First-principles data

RbBiSb (C2/m, no. 12) | DFT (r2SCAN) | magnetization M: 0.00 μ_B/atom